{"compound": "*CH2C(O)CHC(CH)O + *O → *CH2C(O)CHC(C)O + *OH on Mo(321)", "method": "harmonic transition-state theory on optB88-vdW//rev-vdW-DF2", "remark": "the same calculation in rev-vdW-DF2 missed its lab check on barriers", "log10 of the forward rate constant in s⁻¹ (200 °C, per site at unit coverages)": 1.2, "log10 of the forward rate constant in s⁻¹ (300 °C, per site at unit coverages)": 3.3, "log10 of the forward rate constant in s⁻¹ (400 °C, per site at unit coverages)": 4.8, "log10 of the backward rate constant in s⁻¹ (300 °C, per site at unit coverages)": 4.4}
{"compound": "the reaction RuOF* → RuO* + F* on Ru(0001) precovered with 7.9 O per nm²", "system": "1.02 nm² cell", "method": "harmonic transition-state theory on optB88-vdW//rev-vdW-DF2", "remark": "the same calculation in rev-vdW-DF2 missed its lab check on clean surfaces' barriers; the barrier may be too high, as the path starts above the reactants' lowest state", "log10 of the forward rate constant in s⁻¹ (200 °C)": 0.0, "log10 of the forward rate constant in s⁻¹ (300 °C)": 2.3, "log10 of the forward rate constant in s⁻¹ (400 °C)": 3.9, "log10 of the backward rate constant in s⁻¹ (300 °C, per site at unit coverages)": 10.2}